Crystal; Symmetry; Functional; Formation energy [eV per atom]
GaSbNP; P3m1, No. 156; r2SCAN-L; 0.1
Ta4Ni7Ir; C2/m, No. 12; MACE-MPA-0 (machine-learned potential); -0.3
Ti3Zn2Ga; P-3m1, No. 164; DFT-LDA; -0.3
BaCdSnO4; Pmc2_1, No. 26; MACE-MPA-0 (machine-learned potential); -1.9
ScPdGa; P-6m2, No. 187; DFT-LDA; -0.9
LaSeF; P63/mmc; PET-MAD-S 1.6 (machine-learned potential); -3.4
MgHgSi2Sb4; I-4; DFT (r2SCAN); 0.0
B4N2PAs; P3m1, No. 156; TM; 0.0